First-principles data

At the r2SCAN with spin–orbit coupling level, trigonal ScWMoO6 (P-31c) shows an orbital moment μ_L of Mo for spins parallel to the c axis of -0.083 μ_B and a Mo orbital moment for magnetization along [1 −1 0] of -0.075 μ_B.

At the r2SCAN with spin–orbit coupling level, tetragonal Zr2CoRu (P4/mmm) shows an orbital moment μ_L of Zr for spins parallel to the c axis of -0.005 μ_B and a m_orb(Zr) for M ∥ a of -0.006 μ_B.

According to r2SCAN with spin–orbit coupling, orthorhombic FeCo6Ni5 (Immm) has a Fe orbital magnetic moment (spin quantization axis along b) of 0.051 μ_B and a m_orb(Fe) for M ∥ a of 0.058 μ_B.

At the r2SCAN with spin–orbit coupling level, MoCoPt6 (C2/m) shows a Mo orbital moment for magnetization along [−0.77 0 1] of -0.018 μ_B, a Co orbital moment for magnetization along [−0.77 0 1] of 0.070 μ_B, a Mo orbital magnetic moment (spin quantization axis along b) of -0.016 μ_B and a Co orbital magnetic moment (spin quantization axis along b) of 0.049 μ_B.

At the r2SCAN with spin–orbit coupling level, orthorhombic CrMn2Si6 (C222) shows a Mn orbital magnetic moment (spin quantization axis along b) of 0.000 μ_B and a m_orb(Mn) for M ∥ a of 0.003 μ_B.

At the r2SCAN with spin–orbit coupling level, tetragonal CoRhPd (I4mm) shows an orbital moment μ_L of Rh for spins parallel to the c axis of 0.063 μ_B, an orbital moment μ_L of Pd for spins parallel to the c axis of 0.037 μ_B, a m_orb(Rh) for M ∥ a of 0.076 μ_B and a m_orb(Pd) for M ∥ a of 0.037 μ_B.

According to r2SCAN with spin–orbit coupling, monoclinic Co2Ni5Pt2 (C2/m) has a Co orbital moment for magnetization along [−0.11 0 1] of 0.072 μ_B, a Pt orbital moment for magnetization along [−0.11 0 1] of 0.089 μ_B and a Pt orbital magnetic moment (spin quantization axis along b) of 0.091 μ_B.

According to r2SCAN with spin–orbit coupling, tetragonal Ti8CoAg3 (P4/mmm) has a m_orb(Co) for M ∥ a of 0.039 μ_B.

According to r2SCAN with spin–orbit coupling, orthorhombic Fe2IrPt2 (Immm) has a Fe orbital magnetic moment (spin quantization axis along b) of 0.072 μ_B, a Pt orbital magnetic moment (spin quantization axis along b) of 0.025 μ_B, an orbital moment μ_L of Fe for spins parallel to the c axis of 0.093 μ_B and an orbital moment μ_L of Pt for spins parallel to the c axis of 0.064 μ_B.

According to r2SCAN with spin–orbit coupling, tetragonal CrFeRh6 (P4/mmm) has an orbital moment μ_L of Cr for spins parallel to the c axis of 0.011 μ_B, an orbital moment μ_L of Fe for spins parallel to the c axis of 0.057 μ_B, a m_orb(Cr) for M ∥ a of 0.003 μ_B and a m_orb(Fe) for M ∥ a of 0.065 μ_B.

At the r2SCAN with spin–orbit coupling level, Hf6Co5Pt (Cmmm) shows a Pt orbital magnetic moment (spin quantization axis along b) of 0.033 μ_B and a m_orb(Pt) for M ∥ a of 0.030 μ_B.

At the r2SCAN with spin–orbit coupling level, trigonal Ag2FeGaO4 (P-3m1) shows a Fe orbital moment for magnetization along [−0.16 −0.32 1] of 0.019 μ_B and a m_orb(Fe) for M ∥ a of 0.015 μ_B.

At the r2SCAN with spin–orbit coupling level, La2MnRu2 (Immm) shows a La orbital moment for magnetization along [0.28 0 1] of -0.008 μ_B, a Mn orbital moment for magnetization along [0.28 0 1] of 0.029 μ_B, a La orbital moment for magnetization along [1 0 −0.06] of -0.009 μ_B and a Mn orbital moment for magnetization along [1 0 −0.06] of -0.001 μ_B.

According to r2SCAN with spin–orbit coupling, tetragonal CaMnFeGe2 (I-4m2) has an orbital moment μ_L of Mn for spins parallel to the c axis of 0.014 μ_B, an orbital moment μ_L of Fe for spins parallel to the c axis of 0.060 μ_B, a m_orb(Mn) for M ∥ a of 0.017 μ_B and a m_orb(Fe) for M ∥ a of 0.065 μ_B.

According to r2SCAN with spin–orbit coupling, Fe2CoPt4Cu (P4mm) has an orbital moment μ_L of Co for spins parallel to the c axis of 0.098 μ_B, an orbital moment μ_L of Cu for spins parallel to the c axis of -0.002 μ_B, a m_orb(Co) for M ∥ a of 0.075 μ_B and a m_orb(Cu) for M ∥ a of -0.013 μ_B.

At the r2SCAN with spin–orbit coupling level, monoclinic La2Fe2B2C (C2/m) shows a Fe orbital moment for magnetization along [0.83 0 1] of 0.020 μ_B and a Fe orbital magnetic moment (spin quantization axis along b) of 0.034 μ_B.